{"compound": "SnWMoS6", "space_group": "Cm", "method": "MACE-MPA-0+D3(BJ) (machine-learned potential)", "bulk modulus B [GPa]": 49}
{"compound": "Cs2K3ClI4", "space_group": "Immm, orthorhombic", "method": "PBEsol", "bulk modulus B [GPa]": 12}
{"compound": "Mg4Rh4PbSi3", "space_group": "I4mm, tetragonal", "method": "PET-MAD-S 1.6 (machine-learned potential)", "bulk modulus B [GPa]": 94}
{"compound": "GaAl4N2P3", "space_group": "I-4m2, tetragonal", "method": "SG4", "bulk modulus B [GPa]": 116}
{"compound": "CrMo4", "space_group": "R-3m, rhombohedral", "method": "HSE06", "bulk modulus B [GPa]": 284}
{"compound": "Ca3MgSc2Ag6", "space_group": "I4mm", "method": "PBEsol", "bulk modulus B [GPa]": 58}
{"compound": "sphalerite ZnTe", "system": "at 4 GPa", "expt.": "ZnTe (cubic ZnS type, F-43m) at ambient pressure: bulk modulus 51 GPa (mean cation polyhedral modulus, equals crystal's by symmetry)", "method": "AFQMC", "bulk modulus B [GPa]": 65}
{"compound": "Ca2CdO3", "space_group": "Immm, orthorhombic", "method": "PBEsol", "bulk modulus B [GPa]": 123}
{"compound": "ZrRuFeSi", "space_group": "F-43m, cubic", "method": "HSE06", "bulk modulus B [GPa]": 228}
{"compound": "CdZn3Te3S", "space_group": "Amm2", "method": "PBEsol", "bulk modulus B [GPa]": 53}
{"compound": "Mo4C3", "space_group": "R3m, rhombohedral", "method": "PET-OMat-S (machine-learned potential)", "bulk modulus B [GPa]": 277}
{"compound": "WMoPt2", "space_group": "I4/mmm", "method": "PET-OMAD-S (machine-learned potential)", "bulk modulus B [GPa]": 294}
{"compound": "Na2YInI6", "space_group": "R3, rhombohedral", "method": "PET-OMat-S (machine-learned potential)", "bulk modulus B [GPa]": 12}
{"compound": "Ti3GeN4O2", "space_group": "P1, triclinic", "method": "PBEsol", "bulk modulus B [GPa]": 91}
{"compound": "Cs2KRuH6", "space_group": "Fm-3m", "method": "PBEsol", "bulk modulus B [GPa]": 23}
{"compound": "RuCuAl4", "space_group": "P3m1, trigonal", "method": "PET-OMAD-S (machine-learned potential)", "bulk modulus B [GPa]": 108}
{"compound": "Pd6AgAu3Sb2", "space_group": "Cm, monoclinic", "method": "PBEsol", "bulk modulus B [GPa]": 162}
{"compound": "BaAl2Cd2", "space_group": "I4/mmm, tetragonal", "method": "HSE06", "bulk modulus B [GPa]": 43}
{"compound": "V3Cr4W5", "space_group": "Imm2, orthorhombic", "method": "PBEsol", "bulk modulus B [GPa]": 274}
{"compound": "YSc3Cu4Si4", "space_group": "C2/m, monoclinic", "method": "PBEsol", "bulk modulus B [GPa]": 111}
{"compound": "Li2BaSnO4", "space_group": "I-42m, tetragonal", "method": "PBEsol", "bulk modulus B [GPa]": 74}
{"compound": "AlLaPt", "space_group": "P4/nmm, tetragonal", "method": "MACE-MPA-0 (machine-learned potential)", "bulk modulus B [GPa]": 83}
{"compound": "SnPtS4", "space_group": "Imma, orthorhombic", "method": "PBEsol", "bulk modulus B [GPa]": 45}
{"compound": "NaIrS2", "space_group": "P-3m1, trigonal", "method": "PET-OMat-S (machine-learned potential)", "bulk modulus B [GPa]": 72}
{"compound": "BaSrCa3Te5", "space_group": "Cm", "method": "MACE-MPA-0 (machine-learned potential)", "bulk modulus B [GPa]": 34}
{"compound": "Hf4Al2CB", "space_group": "P-3m1", "method": "PET-MAD-S 1.6 (machine-learned potential)", "bulk modulus B [GPa]": 112}
{"compound": "ZnSiGeO5", "space_group": "C2/c, monoclinic", "method": "PBEsol", "bulk modulus B [GPa]": 188}
{"compound": "Ta2Nb2CN", "space_group": "Pm, monoclinic", "method": "PET-OMAD-S (machine-learned potential)", "bulk modulus B [GPa]": 227}
{"compound": "In2Ga3P3S3", "space_group": "Pmm2, orthorhombic", "method": "PBEsol", "bulk modulus B [GPa]": 47}
{"compound": "Sr3BaS4", "space_group": "Cmmm, orthorhombic", "method": "MACE-MPA-0 (machine-learned potential)", "bulk modulus B [GPa]": 45}
{"compound": "Sr3Ca5N4F4", "space_group": "Cm", "method": "HSE06", "bulk modulus B [GPa]": 61}
{"compound": "Hf2CuGe", "space_group": "P4/mmm, tetragonal", "method": "MACE-MPA-0 (machine-learned potential)", "bulk modulus B [GPa]": 122}